Calculated properties

Calculations on a neutral lattice vacancy in diamond cubic silicon (Fd-3m, #227) (32-atom cell) with PBE (remark: doubtful: the moment doesn't fit the electron count, so bands are partly filled on this k-mesh) yield a calculated energy of the lowest unoccupied state relative to the highest occupied state of 0.000 eV.

Calculations on Fe replacing Ni in NiAl (nickel monoaluminide) (P4/mmm, #123) (under -1% of biaxial strain in the (001) plane, 25% Fe) with r2SCAN yield a density of states within about 0.4 eV of the Fermi energy of 0.377 states/eV per atom, a spin polarization around the Fermi energy of 19.48 %, a net spin magnetization integrated over the cell of 1.563 μ_B and a max. atomic spin moment ms of 1.756 μ_B.

With PBEsol, we obtain for Hg2SSe (Cm) a V/N of 27.2 A^3/atom.

Calculations on cubic Sc3In (111) (10.3 Å film) with PBE yield a calculated electronic band gap of 0.00 eV.